First-principles data

[PET-OMat-S (machine-learned potential)] Hg2ZnTe3 (space group Imm2), (010) surface, 20.0 Å film: surface formation energy = 0.1 J m-2